## β-gallia, Pd incorporated on the Ga sublattice, octahedral Ga site, +1 charge state
PBEsol results
nearest-neighbor Pd–O distance: 1.98 Å
Pd–O stretching force constant for the nearest O atom: 11.9 eV/Å²
Pd–O distance (2nd to 4th nearest O atoms): 1.99 Å
radial force constant k_r between Pd and each of the 2nd to 4th closest neighbouring O atoms: 11.1 eV/Å²
Pd–O distance (5th to 6th nearest O atoms): 2.02 Å
Pd–O stretching force constant for the 5th to 6th nearest O atoms: 9.1 eV/Å²